DFT results

vdW-DF predicts that TaV2MoO6 in R3 (remark: doubtful: it includes the strain energy of another functional's geometry) has a mixing enthalpy with respect to R3 V3MoO6 and R3 Ta3MoO6 of -50.30 meV/atom.